Ti₃V₂CrN₆ (titanium vanadium chromium nitride) (No. 12) / r2SCAN+rVV10 / electronic density of states near the Fermi level (within about 0.4 eV) 0.456 states/eV per atom / spin polarisation in the vicinity of the Fermi level 12.93 % / maximum local spin moment 2.350 Bohr magnetons